First-principles data

crystal & case & method & remark & result \\
\hline
gas-phase dissociation Zr(iPr)Cl3⁺ → Zr(iPr)Cl2⁺ + Cl & - & ωB97M-V//ωB97X-D3(BJ) & not checked against measurements & ΔE$_{diss}$(0 K) 3.11 eV \\
reaction SiCl* + H* → HCl* + Si* on Co/Si-terminated CoSi(100) precovered with 16.2 Si per nm² & A = 1.17 nm² & rev-vdW-DF2 & the barrier may be far too high, as the path may not begin at the reactant's lowest pose; the surface itself rearranges; the layer rearranges into a lower form than its reference; the layer is metastable & breaking Si-Cl bond distance at the TS 2.76 Å; transition-state Cl–H distance for the bond being formed 1.59 Å; magnitude of the imaginary frequency at the transition state in the rigid-slab approximation 713 cm^-1; Bader charge on the adsorbate in the transition state (net) -0.08 e; ZPE correction to E$_{a}$,fwd -0.12 eV \\
surface reaction Al(CH$_{3}$)$_{3}$_ads → Al(CH$_{3}$)$_{2}$_ads + CH$_{3}$_ads on Ru(0001) with an Al precoverage of 13.8 × 10¹⁴ atoms/cm² & A = 1.02 nm² & optB88-vdW//rev-vdW-DF2 & the same calculation in rev-vdW-DF2 missed its lab check on clean surfaces' barriers; the surface itself rearranges & transition-state energy referenced to the vapor-phase reactant -0.47 eV \\
formation of the IrOF⁺/O⁻ ion pair in electron collisions with free IrO$_{2}$F molecules & - & B2GP-PLYP-D3(BJ)//ωB97X-D3(BJ) & not checked against measurements; spin-contaminated & thermodynamic threshold (T = 0 K) 13.98 eV \\